Computed values

Pt2AuTe3 (P-3m1) by DFT (r2SCAN) => unit cell dimension a 7.923 Å, lattice constant c 5.240 Å
cubic Hf₂Rh₆C (Fm3̄m, no. 225), neutral hydrogen interstitial defect (Hᵢ), supercell size: 36 atoms by DFT (PBEsol) => density of states N(E) averaged over approximately EF ± 0.4 eV 0.493 states/eV per atom
cubic RhBiSe (P2₁3, no. 198), (001)-oriented surface, film thickness 12.6 Å by DFT (PBEsol) => γ_surf 0.93 J/m²
tetragonal CeRuAsO (P4/nmm, no. 129) by OFR2 => magnetization M 0.17 Bohr magnetons per atom
orthorhombic Cu₂SiS₂Se (Imm2, no. 44), (010)-oriented surface, film thickness 22.0 Å by DFT (PBEsol) => γ_surf 0.37 J/m²
tetragonal VPd₅Au₂ (I4/mmm, no. 139), (100)-oriented surface, film thickness 9.8 Å by hybrid DFT (HSE06) => density of states N(E) averaged over approximately EF ± 0.2 eV 0.286 states/eV per atom, spin polarization near the Fermi level 24.74 %, maximum local spin moment 1.969 Bohr magnetons
Hf₂PtS₃Se₃, substitutional bismuth impurity at the selenium site (Bi(Se)) (site 1 of 3) in a sheet, 1 in every 9 substituted by MS1 (remark: doubtful) => work function 4.93 eV
GaAl5As4Sb2 (P3m1), Pb substituting for Al (site 2 of 5), 1 in 20 by DFT (r2SCAN) (remark: doubtful: the moment doesn't fit the electron count, so bands are partly filled on this k-mesh) => net spin magnetization integrated over the cell 0.556 Bohr magnetons, maximum local spin moment 0.065 Bohr magnetons
monoclinic Cd₃ZnTeSe₃ (Cm, no. 8) by Stillinger-Weber (force field) => B0 55 GPa
monoclinic ZrNbNO₃ (P2₁, no. 4) by hybrid DFT (HSE06) => computed largest energy gap near the Fermi level 3.767 eV, computed HOMO-LUMO energy gap ΔEHL 3.767 eV
thiospinel FeRh₂S₄ by DFT-LDA => volume per atom 15.1 Å³ per atom
rhombohedral K₄BeP₂ (R3̄m, no. 166), (112̄0)-oriented surface, film thickness 11.0 Å by DFT (r2SCAN) => γ_surf 0.35 J/m²
Fe2CoNi3 (Cmmm), (010) surface, 10.4 Å film by r2SCAN+rVV10 => magnetization M 1.61 Bohr magnetons per atom
tetragonal In₇P₂As₂Sb₃ (I4̄m2, no. 119), substitutional sulfur impurity at the antimony site (S(Sb)) (site 1 of 2), 1 in every 6 substituted by r2SCAN+SOC => energy of substitution -0.22 eV
monoclinic CsSnF₂Br (Cm, no. 8), (010)-oriented surface, film thickness 3.6 Å by HSE06+BSE => binding energy of the first direct exciton 2.224 eV, first bright exciton energy EX 1.737 eV
orthorhombic TiTaNi₂Si₄ (Pmm2, no. 25) by hybrid DFT (HSE06) => E_f -0.40 eV per atom
benitoite-type BaSi₄O₉, substitutional boron impurity at the silicon site (B(Si)) (6-fold site), 1 in every 8 substituted by hybrid DFT (HSE06) => computed largest energy gap near the Fermi level 3.689 eV, computed HOMO-LUMO energy gap ΔEHL 2.107 eV, net spin magnetization integrated over the cell 1 Bohr magnetons, maximum local spin moment 0.615 Bohr magnetons
trigonal Pd₂SbTe₃ (P3̄, no. 147) by DFT (r2SCAN) => unit cell dimension a 8.158 Å, lattice constant c 5.133 Å
hexagonal close-packed Al by rev-vdW-DF2 => computed bandgap energy 0.00 eV [lab value: Al (Fm-3m): band gap 0 eV (a metal, no gap)]
hexagonal Ni₃GeSi (P6̄m2, no. 187), (112̄0)-oriented surface, film thickness 5.7 Å by mBEEF => work function 4.97 eV
monoclinic TaSnPtS₆ (Cm, no. 8), atomically thin sheet, 2-layer by DFT-LDA => density of states N(E) averaged over approximately EF ± 0.2 eV 0.395 states/eV per atom
tetragonal Ti₂TaSn (P4₂/mmc, no. 131), neutral titanium antisite on the tantalum site (Ti(Ta)), 32-atom cell, chemical potentials of the pure elements by MACE-MPA-0 (machine-learned potential) => defect formation energy -0.44 eV
Zr3NbTe8 (R-3m), sheet, 1 layer by DFT-LDA (remark: doubtful) => density of states N(E) averaged over approximately EF ± 0.2 eV 0.269 states/eV per atom
monoclinic MgZn₃SeTe₃ (Cm, no. 8), (010)-oriented surface, film thickness 10.7 Å by DFT (PBEsol) => ionization energy 5.41 eV